Computed values

## luzonite Ga3AlAs4 (P-43m), Ni on Ga's site, an ordered alloy
HSE06 results
remark: a charge may not be stable; this method missed its lab check on levels
full width at half maximum of the emission band at 300 K for hole capture at charge -2: 0.23 eV